Ir6 O18 Sr5(211) surface (Im-3)
functional: DFT-r2SCAN
remark: perhaps lowered by a distortion
surface formation energy: 0.9 J/m2

Sr4Zr3O10 (Fmm2), (101) surface
functional: DFT-r2SCAN
surface formation energy: 1.1 J/m2

Ag1 In1 Se3 Zn1(310) surface (C222_1)
functional: r2SCAN+rVV10
surface formation energy: 0.5 J/m2

Bi1 Pd1(10-12) surface (P6_3/mmc)
functional: DFT-r2SCAN
surface formation energy: 0.8 J/m2

La1 O1 Sn1(101) surface (P4/nmm)
functional: r2SCAN+rVV10
surface formation energy: 0.8 J/m2

Cd1 Ho2 Te4(111) surface (Fd-3m)
functional: DFT-r2SCAN
surface formation energy: 0.5 J/m2

Bi1 Sc1 Te3(01-18) surface (R3m)
functional: r2SCAN+rVV10
surface formation energy: 0.5 J/m2

Pb1 Sn1 Te2(10-11) surface (R-3m)
functional: r2SCAN+rVV10
surface formation energy: 0.4 J/m2